Computed values

r²SCAN+SOC predicts that Al3BP3Sb [P3m1] has a N(E) within ~0.2 eV of E_F of 0.136 states/eV per atom. PBEsol0 gives In2GaN3 [P-3m1] (ε_[0001] = -0.75%, uniaxial) a theoretical band gap of 2.1 eV. SG4 predicts that AlO [Imm2] has a lowest zone-center optical phonon frequency (negative if imaginary) of 162.3 cm^-1. r²SCAN predicts that CrCuTe4 [P2/m] has a V/N of 27 Å³/atom. MS1 predicts that La2AuSi3 [P-6m2] has a formation energy of -0.7 eV atom⁻¹. SevenNet-l3i5 (machine-learned potential) gives AgTlGeBr6 [P312] a lowest zone-center optical phonon frequency (negative if imaginary) of 15.59 cm^-1. MS1 predicts that Nb2PdSi2 [Immm] has a N(E) within ~0.2 eV of E_F of 0.303 states/eV per atom. WC predicts that CaPbGa2O5 [Cm] has a hole eff. mass (directional harmonic avg.) of 1.222 m₀. rev-vdW-DF2 predicts that HfAgGe [P-6m2] (remark: doubtful) has a mean Fermi velocity ⟨v_F⟩ of 2.752 10⁵ m/s. SevenNet-l3i5 (machine-learned potential) predicts that Sn7C [Pm] (shear strain of +1.8% between the [001] and [010] directions) has an E_strain of 0.306 meV/atom and a shear stress of 0.173 GPa. MACE-MPA-0 (machine-learned potential) predicts that ZrAgCd2 [P4/mmm] has a C44 of 52.31 GPa and a Poisson's ratio from the Hill-averaged bulk and shear moduli of 0.290. HISS predicts that KYSTe [R3m] has a lowest zone-center optical phonon frequency (negative if imaginary) of 96.11 cm^-1. PBEsol gives CaMg3O4 [Cmmm] a compression modulus of 145 GPa. PBEsol gives BaIn2Ga2 [I4/mmm] (ε_biax = +2.4% in the (110) plane) a lowest zone-center optical phonon frequency (negative if imaginary) of 44.29 cm^-1. r²SCAN predicts that WNi2Pt2 [C2/m] has a density of 17.14 g/cm^3, an avg. NN distance r_NN of 2.591 Å, a cell parameter a of 8.322 Å, a b lattice parameter of 3.726 Å, a cell length c of 5.991 Å and an angle β between the conventional lattice vectors a and c of 133.8 °. HSE06 gives SnPb3S3Se [R3m] a theoretical band gap of 0.5 eV. r²SCAN+D4 predicts that Rb2Ag2ThO4 [C2/m] has a formation energy of -1.9 eV atom⁻¹. LDA gives RhIrCu6 [P4/mmm] a theoretical band gap of 0.0 eV. mTASK predicts that FeCo3Cu2 [P2/m] has a N(E) within ~0.2 eV of E_F of 0.571 states/eV per atom, a spin polarisation in the vicinity of the Fermi level of -61.52 % and a highest spin moment of any atom of 2.926 μB. HSE06+D3(BJ) predicts that MoNbS2Se2 [P-6m2] has a V/N of 18 Å³/atom. BEEF-vdW gives TaNbCS2 [C2/m] a formation energy of -1.0 eV atom⁻¹. r²SCAN predicts that LiVN2 [I-42d] has an ε_s of 20. HSE06 predicts that AgAlGeO4 [I-4] has a theoretical lowest direct bandgap of 3.909 eV. HSE06 predicts that BaCd2O3 [P-3m1] has a theoretical band gap of 1.9 eV.